Computed values

CuAgZnGeSe₄ [C2]; hybrid DFT (HSE06) (remark: doubtful: it includes the strain energy of another functional's geometry); mixing enthalpy with respect to I-42m Ag₂ZnGeSe₄ and I-42m Cu₂ZnGeSe₄: 7.280 meV per atom
CuAg₃Zn₂Ge₂Se₈ [C2]; PBE0 (remark: doubtful: it includes the strain energy of another functional's geometry); mixing enthalpy with respect to I-42m Ag₂ZnGeSe₄ and I-42m Cu₂ZnGeSe₄: 8.278 meV per atom
Cu₃AgZn₂Ge₂Se₈ [C2]; DFT (r2SCAN); mixing enthalpy with respect to I-42m Ag₂ZnGeSe₄ and I-42m Cu₂ZnGeSe₄: 7.857 meV per atom